Simulation summary

We ran r²SCAN+D3(BJ)-ATM on CaZnCl4 (I41/a) (remark: doubtful) and found that its directional harmonic mean hole mass ⟨1/m<sub>h</sub>*⟩⁻¹ is 1.653 m_0.
We ran r2SCAN meta-GGA on rhombohedral Sc<sub>2</sub>Te<sub>3</sub> (scandium(III) telluride) (R-3, No. 148) and found that its directional harmonic mean hole mass ⟨1/m<sub>h</sub>*⟩⁻¹ is 0.218 m_0.
We ran r2SCAN meta-GGA on monoclinic K<sub>2</sub>Pb<sub>2</sub>Se<sub>3</sub> (C2/m, No. 12) (remark: doubtful) and found that its directional harmonic mean hole mass ⟨1/m<sub>h</sub>*⟩⁻¹ is 0.513 m_0.
When trigonal MgCdZn<sub>4</sub>S<sub>6</sub> (P3m1, No. 156) is calculated with r²SCAN+D3(BJ), the directional harmonic mean hole mass ⟨1/m<sub>h</sub>*⟩⁻¹ is 0.643 m_0.